Computed values

Within GGA-PBEsol, neutral Co_i in β-Co (27 atoms per supercell) is found to have a density of states within about 0.4 eV of the Fermi level of 1.096 states/eV per atom, a spin polarisation near the Fermi level of -43.16 %, a net spin moment of the cell of 43.39 μB and a largest spin moment on one atom of 1.646 μB.

Within PET-MAD-S 1.6 (machine-learned potential), Ta substituting for Zr in ZrSnS2Te2 (P3m1) (1 in 4) (remark: doubtful: it includes the strain energy of another functional's geometry) is found to have a substitution energy of 2.24 eV.

ordered GeSn1.5Si0.5N4 (C2, No. 5) was studied in SevenNet-l3i5 (machine-learned potential), where its bulk modulus equals 147 GPa.

Br_Se in NbWS2Se2 (P-6m2, No. 187) (12.5% Br substitution) was studied in DFT-LDA (remark: doubtful), where its density of states within about 0.4 eV of the Fermi level equals 0.303 states/eV per atom.

Within EAM (force field), the (001) face of MgPb (C2/m, No. 12) (5.4 Å thin film) is found to have a surface energy of 0.52 J/m².

Te_Sb (next to 4 Ga) in In3Ga3As4Sb2 (P3m1, No. 156) (site fraction 1/6) was studied in PBEsol+D3, where its calculated gap between filled and empty levels equals 0.000 eV.

Within PET-OMat-S (machine-learned potential), As_S in PtSnS (P213, No. 198) (site fraction 1/8) is found to have a substitution energy of 0.63 eV.

Hf substituting for Ti in Ti2Nb3N5 (P-6m2) (16.7% Hf) was studied in GGA-PBE, where its density of states within about 0.4 eV of the Fermi level equals 0.424 states/eV per atom.

ordered Mg0.25Zn0.75O (Amm2, No. 38) was studied in CHGNet 0.3.0 (machine-learned potential), where its volume equals 12.9 Å³ per atom.

A sheet of ReVS3Te (Pmn21) (2 layers) was studied in PBE+rVV10L (remark: doubtful: so small a gap may close between the k-points), where its calculated band gap equals 0.05 eV.

Within HSE03, the (010) surface of Y2Hf2O7 (C2/m) (14.1 Å film) is found to have a calculated band gap of 4.75 eV.

Neutral V_Sn in ordered Sn0.375Ge0.625 (P-43m, No. 215) (32 atoms per supercell) was studied in optB88-vdW, where its density of states within about 0.4 eV of the Fermi level equals 0.288 states/eV per atom.

Within PBE+D3(BJ), the (11-20) surface of CdZnTe2 (P3m1) (6.8 Å film) is found to have an ionization energy of 5.38 eV.

Within PBE+D3(BJ), ordered Mg0.5Hg0.5I2 (P21/m, No. 11) is found to have a lattice constant a of 8.662 Å, a lattice constant b of 4.355 Å and a lattice constant c of 13.36 Å.

Within r2SCAN+rVV10, a two-dimensional structure of ZrNI (R-3m, No. 166) (2-layer stack) is found to have a calculated smallest direct gap of 2.160 eV.

As measured, SiO2 (amorphous) has a mean surface energy of 0.26 J/m² (296 K, total surface energy (enthalpy), heat of solution). The (100) face of α-cristobalite SiO2 (5.0 Å thin film) was studied in AM05 (remark: doubtful: it includes the strain energy of another functional's geometry), where its surface energy equals 0.63 J/m².

Within PET-OMAD-S (machine-learned potential), the (110) surface of NaIn (Pm-3m) (10.7 Å film) is found to have a surface energy of 0.16 J/m².

Within GGA-PBEsol, neutral Si_C (site 2 of 5) in 15R-SiC (40 atoms per supercell) is found to have a calculated gap between filled and empty levels of 0.232 eV.

A sheet of WSeTe (P63mc) (2 layers) was studied in DFT-LDA (remark: doubtful), where its electron affinity equals 4.76 eV.

Within GGA-PBE, the (001) face of AgP2 (P21/c, No. 14) (10.7 Å thin film) is found to have an ionization energy of 5.14 eV.

Within GGA-PBE, neutral O_i in CuIn5S4Se4 (Cmm2, No. 35) (28 atoms per supercell) is found to have a largest shift of a host atom of 0.441 Å.

A neutral Ga vacancy in zinc-blende GaSb (F-43m) (32-atom cell, Sb-rich) was studied in GGA-PBE (remark: doubtful), where its formation energy equals 1.24 eV.

Within GGA-PBE, PbS (I4/mmm, No. 139) (at a (001) biaxial strain of +2.25%) is found to have a lattice constant a of 4.338 Å and a lattice constant c of 5.969 Å.

The (11-20) face of ordered In0.6Al0.4P0.2As0.8 (R3m, No. 160) (8.4 Å thin film) was studied in SCAN, where its electron affinity equals 3.93 eV.